Computed values

Task: estimate the LAK with a full core hole on r²SCAN geometries result for an O atom (neighbours Zn at 1.93 Å (which has 4 O), Zn at 1.95 Å (4 O), Zn at 2.17 Å (4 O), In at 2.20 Å (5 O); 2.61 Å from the defect) at an O vacancy (charge +2; the missing O was bonded to 1 In and 3 Zn; nearest metals In at 1.9 Å, Zn at 2.2 Å, Zn at 2.6 Å, Zn at 3.0 Å and Zn at 3.3 Å) in amorphous ternary oxide containing indium and zinc in a mole ratio of 1 to 1 (1 eV smearing, energy calibration from the experimental ZnO peak position) (remark: not checked against measurements; a learned potential made the glass; includes a lasting rearrangement of the glass).
Answer: X-ray absorption cross-section σ at O K-edge peak 1 of 4 1.14 Mb, O K-edge absorption cross section at the 2nd of 4 peaks 0.73 Mb, O K-edge absorption cross section at the 3rd of 4 peaks 0.42 Mb and photoabsorption cross-section σ at O K-edge peak 4 of 4 0.46 Mb

Task: estimate the r²SCAN with half a core hole result for an O atom (neighbours Zn at 2.04 Å (which has 4 O), In at 2.11 Å (6 O), In at 2.30 Å (6 O), In at 2.36 Å (6 O)) in amorphous In-Ga-Zn oxide (In:Ga:Zn = 5:1:6) (defect-free, quenched sample 7, 1 eV broadening, energy scale calibrated to ZnO's measured peak) (remark: not checked against measurements; a learned potential made the glass).
Answer: X-ray absorption cross-section σ at O K-edge peak 1 of 2 1.39 Mb and O K-edge absorption cross section at the 2nd of 2 peaks 0.81 Mb

Task: estimate the LAK with a full core hole on r²SCAN geometries result for an O atom (neighbours Ga at 1.85 Å (which has 4 O), Ga at 1.89 Å (4 O), Zn at 2.03 Å (4 O); 2.53 Å from the defect) at an O vacancy (charge +2; the missing O was bonded to 1 In, 1 Ga and 1 Zn; nearest metals Zn at 2.4 Å, In at 2.5 Å, Ga at 2.7 Å, Zn at 3.0 Å and In at 3.2 Å) in amorphous InGaZnO4 of low density (5.53 g/cm³) (1 eV broadening, energy scale calibrated to ZnO's measured peak) (remark: not checked against measurements; a learned potential made the glass).
Answer: O K-edge peak absorption cross section (single peak) 1.52 Mb

Task: estimate the r²SCAN with a full core hole result for an O atom (neighbours Ga at 1.85 Å (which has 4 O), Ga at 1.95 Å (4 O), In at 2.19 Å (6 O), Zn at 2.29 Å (4 O)) in amorphous phase of In-Ga-Zn-O with 2:1:1 cation stoichiometry (pristine structure from quench run 8, 1 eV line broadening, absolute energy scale set by the measured peak of ZnO) (remark: not checked against measurements; a learned potential made the glass).
Answer: X-ray absorption cross-section σ at O K-edge peak 1 of 2 1.39 Mb and O K-edge absorption cross section at the 2nd of 2 peaks 0.80 Mb

Q: What does r²SCAN with a full core hole give for an O atom (neighbours Ga at 1.92 Å (which has 4 O), Ga at 1.92 Å (4 O), Zn at 2.04 Å (5 O), Zn at 2.08 Å (4 O)) in amorphous Ga-Zn oxide (Ga:Zn = 1:1) (defect-free, quenched sample 3, 1 eV broadening, energy scale calibrated to ZnO's measured peak) (remark: not checked against measurements; a learned potential made the glass)?
A: The X-ray absorption cross-section σ at O K-edge peak 1 of 2 is 1.24 Mb and the O K-edge absorption cross section at the 2nd of 2 peaks is 1.40 Mb.

Q: What does r²SCAN with a full core hole give for an O atom (of a hydroxyl; neighbours In at 2.20 Å (which has 6 O), In at 2.20 Å (7 O), In at 2.48 Å (6 O); H at 0.989 Å; 0.99 Å from the defect) at interstitial H (charge +1; as a hydroxyl; nearest metals In at 2.5 Å, In at 2.6 Å, Ga at 2.6 Å, In at 3.0 Å and In at 3.3 Å) in amorphous In-Ga oxide (In:Ga = 2:1) (1 eV broadening, energy scale calibrated to ZnO's measured peak) (remark: not checked against measurements; a learned potential made the glass)?
A: The X-ray absorption cross-section σ at O K-edge peak 1 of 3 is 0.95 Mb, the O K-edge absorption cross section at the 2nd of 3 peaks is 0.99 Mb and the O K-edge absorption cross section at the 3rd of 3 peaks is 1.20 Mb.

Q: What does r²SCAN with half a core hole give for an O atom (neighbours Ga at 1.84 Å (which has 4 O), Ga at 1.90 Å (5 O), In at 2.13 Å (5 O)) in amorphous In-Ga oxide (In:Ga = 1:5) (defect-free, quenched sample 5, 1 eV broadening, energy scale calibrated to ZnO's measured peak) (remark: not checked against measurements; a learned potential made the glass)?
A: The O K-edge peak absorption cross section (single peak) is 1.20 Mb.

Task: estimate the r²SCAN with a full core hole result for the mean spectrum of 8 random O atoms in amorphous ternary oxide containing indium and zinc in a mole ratio of 5 to 1 (pristine structure from quench run 3, 1 eV line broadening, absolute energy scale set by the measured peak of ZnO) (remark: not checked against measurements; a learned potential made the glass).
Answer: X-ray absorption cross-section σ at O K-edge peak 1 of 2 0.92 Mb and O K-edge absorption cross section at the 2nd of 2 peaks 0.71 Mb

Task: estimate the LAK with a full core hole on r²SCAN geometries result for an O atom (neighbours In at 2.16 Å (which has 5 O), In at 2.18 Å (5 O), Zn at 2.22 Å (5 O), In at 2.29 Å (6 O); 2.15 Å from the defect) at an O vacancy (charge +2; the missing O was bonded to 2 In and 1 Zn; nearest metals Zn at 1.7 Å, In at 2.5 Å, In at 2.6 Å, In at 3.4 Å and In at 3.5 Å) in amorphous phase of In-Ga-Zn-O with 10:1:1 cation stoichiometry (1 eV smearing, energy calibration from the experimental ZnO peak position) (remark: not checked against measurements; a learned potential made the glass).
Answer: X-ray absorption cross-section σ at O K-edge peak 1 of 3 1.04 Mb, O K-edge absorption cross section at the 2nd of 3 peaks 0.59 Mb and O K-edge absorption cross section at the 3rd of 3 peaks 0.56 Mb

Q: What does r²SCAN with a full core hole give for an O atom (neighbours Ga at 1.84 Å (which has 4 O), Zn at 1.87 Å (4 O), In at 2.19 Å (6 O); 2.65 Å from the defect) at an O vacancy (charge +2; the missing O was bonded to 2 In and 1 Zn; nearest metals In at 2.3 Å, In at 2.5 Å, Zn at 2.8 Å, Ga at 2.9 Å and Ga at 3.0 Å) in amorphous phase of In-Ga-Zn-O with 2:1:3 cation stoichiometry (1 eV smearing, energy calibration from the experimental ZnO peak position) (remark: not checked against measurements; a learned potential made the glass)?
A: The X-ray absorption cross-section σ at O K-edge peak 1 of 2 is 0.99 Mb and the O K-edge absorption cross section at the 2nd of 2 peaks is 0.42 Mb.

Q: What does r²SCAN with half a core hole give for an O atom (neighbours In at 2.03 Å (which has 4 O), In at 2.11 Å (5 O), In at 2.13 Å (6 O); 3.08 Å from the defect) at an O vacancy (charge +2; the missing O was bonded to 2 In and 1 Ga; nearest metals Ga at 2.0 Å, In at 2.5 Å, In at 3.0 Å, In at 3.2 Å and Ga at 3.4 Å) in amorphous In-Ga oxide (In:Ga = 3:1) (1 eV broadening, energy scale calibrated to ZnO's measured peak) (remark: not checked against measurements; a learned potential made the glass; includes a lasting rearrangement of the glass)?
A: The X-ray absorption cross-section σ at O K-edge peak 1 of 4 is 0.79 Mb, the O K-edge absorption cross section at the 2nd of 4 peaks is 0.96 Mb, the O K-edge absorption cross section at the 3rd of 4 peaks is 0.92 Mb and the photoabsorption cross-section σ at O K-edge peak 4 of 4 is 0.44 Mb.

Q: What does LAK with a full core hole on r²SCAN geometries give for the mean spectrum of 8 random O atoms in amorphous phase of In-Ga-Zn-O with 3:2:1 cation stoichiometry (pristine structure from quench run 6, 1 eV line broadening, absolute energy scale set by the measured peak of ZnO) (remark: not checked against measurements; a learned potential made the glass)?
A: The X-ray absorption cross-section σ at O K-edge peak 1 of 2 is 0.84 Mb and the O K-edge absorption cross section at the 2nd of 2 peaks is 0.61 Mb.